{"compound": "ordered TiTaSi0.25Ge0.75", "space_group": "Amm2", "system": "biaxially strained by -1.2% in the (100) plane", "method": "DFT-HSE06", "volume [Å³/atom]": 16.5}
{"compound": "SrCa3O4", "space_group": "Pm-3m", "system": "+3% biaxial strain in the (001) plane", "method": "DFT-PBEsol", "volume [Å³/atom]": 15.2}
{"compound": "RbNaCaH4", "space_group": "I4mm", "method": "OFR2", "volume [Å³/atom]": 18.2}
{"compound": "Au4CdSc", "space_group": "F-43m", "method": "mBEEF", "volume [Å³/atom]": 18.7}
{"compound": "ordered C2Si0.5Ge2.5", "space_group": "Cm", "method": "PET-OMat-S (machine-learned potential)", "volume [Å³/atom]": 13.8}
{"compound": "Ga8PdNi3", "space_group": "Pm-3m", "method": "MS-PBEl", "volume [Å³/atom]": 15.6}
{"compound": "AlMgSr", "space_group": "P4/nmm", "method": "DFT-r2SCAN", "volume [Å³/atom]": 29.5}
{"compound": "ordered In0.75Ga0.25As0.25P0.25Sb0.5", "space_group": "Cm", "system": "biaxially strained by -1.5% in the (001) plane", "method": "PET-OMAD-S (machine-learned potential)", "volume [Å³/atom]": 28.5}